When TlVBr6 in C2/m is calculated with rev-vdW-DF2 (remark: without LO-TO splitting), the maximum zone-center phonon frequency (no LO-TO splitting) is 232 cm^-1.